single Ir adatom at a B-type step on Ir(111) with Sb in every other edge site; r2SCAN+rVV10 (remark: the adatom is metastable, as it's lower once it enters or rearranges the surface; the added element's arrangement is assumed); distance to the nearest Ir atom (at the step's foot) 2.51 Å; Bader charge (at the step's foot) -0.16 e; magnitude of its Hirshfeld spin moment (at the step's foot) 0.14 μB